rev-vdW-DF2 gives Ga in place of one Si atom 2.7 Å below the Si-terminated hexagonal MoSi2(10-11) surface a height of the gallium atom over the uppermost atoms of the pristine surface of -2.74 angstrom, an off-site displacement of Ga of 0.02 angstrom, a r(Ga–nearest Mo) of 2.58 angstrom, a r(Ga–nearest Si) of 2.58 angstrom, a QTAIM charge of Ga of 0.06 e and a maximal displacement magnitude among host atoms of 0.06 angstrom.
rev-vdW-DF2 gives gallium incorporated at one Al lattice site 4.7 Å beneath the Al-terminated (001) surface of CuAl<sub>2</sub> (θ) a height of the gallium atom over the uppermost atoms of the pristine surface of -4.70 angstrom, an off-site displacement of Ga of 0.02 angstrom, a r(Ga–nearest Cu) of 2.59 angstrom, a r(Ga–nearest Al) of 2.67 angstrom, a QTAIM charge of Ga of -0.25 e and a maximal displacement magnitude among host atoms of 0.05 angstrom.
rev-vdW-DF2 gives the Ga_Ta defect 1.2 Å beneath the Si-terminated (10-12) surface of TaSi<sub>2</sub> (structural relaxation displaces gallium from the site) a height of the gallium atom over the uppermost atoms of the pristine surface of -0.44 angstrom, an off-site displacement of Ga of 0.88 angstrom, a r(Ga–nearest Si) of 2.71 angstrom, a r(Ga–nearest Ta) of 3.07 angstrom, a QTAIM charge of Ga of 0.23 e and a maximal displacement magnitude among host atoms of 0.81 angstrom.
rev-vdW-DF2 predicts that a single Ga dopant replacing a host atom 1.9 Å under the Pd(100) surface has a height of the gallium atom over the uppermost atoms of the pristine surface of -1.89 angstrom, an off-site displacement of Ga of 0.04 angstrom, a r(Ga–nearest Pd) of 2.69 angstrom, a QTAIM charge of Ga of 0.74 e and a maximal displacement magnitude among host atoms of 0.03 angstrom.
rev-vdW-DF2 gives Ga in place of one Pt atom in the top plane of the Pt(111) surface a height of the gallium atom over the uppermost atoms of the pristine surface of 0.00 angstrom, an off-site displacement of Ga of 0.01 angstrom, a r(Ga–nearest Pt) of 2.78 angstrom, a QTAIM charge of Ga of 0.76 e and a maximal displacement magnitude among host atoms of 0.04 angstrom.